DFT results

When an O atom (bonded to 2 In and 1 Ga; 3.59 Å from the defect) at an O vacancy holding two H (charge 0; as two H on metals; the missing O was bonded to 1 In, 1 Ga and 1 Zn; nearest metals Zn at 2.6 Å, In at 2.6 Å, Ga at 2.7 Å, Zn at 2.9 Å and Zn at 3.2 Å) in a-InGaZnO4 at a low density of 5.53 g/cm³ is calculated with HSE06 on r2SCAN geometries (remark: such values missed their lab check; a learned potential made the glass), the C_Q(¹⁷O) is 5.49 MHz.